DFT results

Crystal & Symmetry & Method & Remark & Excess enthalpy over a mechanical mixture of Pmm2 La4Au3Ge and Pmm2 La4Cu3Ge [meV per atom] \\
\hline
orthorhombic La4Cu2AuGe & Pmm2, no. 25 & optB88-vdW & doubtful: it includes the strain energy of another functional's geometry & 6.056 \\